crystal & system & theory & remark & result \\
\hline
bare NiSi(010), in the setting Pnma, whose b is the shortest axis & surface Ni atom (bonded to 4 Si, and to C of the adsorbate; 0.2 Å above the adsorbate-free surface's top heavy atom) beside intact adsorbed Mo(CO)6, coverage 0.89 per nm² & PBEsol ΔSCF on r²SCAN+rVV10 geometries & its lab check passed, but had no case like this; the thin slab distorts; the surface is metastable, as it has a lower form; its calibration, in a metal, may not carry over; at best metastable, as a reacted form is lower; a bond of the surface opens & Ni 2p3/2 BE (vs. E_F, one-point calibration to experiment) 853.63 eV \\
bare NiAl(110) & surface Ni atom (bonded to 6 Al and 3 Ni, and to S of the adsorbate; 0.1 Å below the adsorbate-free surface's top heavy atom) beside intact adsorbed SO2, coverage 1.08 per nm² & RPBE ΔSCF on r²SCAN+rVV10 geometries & its lab check passed, but had no case like this & Ni 2p3/2 BE (vs. E_F, one-point calibration to experiment) 853.01 eV; XPS chemical shift of Ni 2p3/2 from the substrate component 0.14 eV \\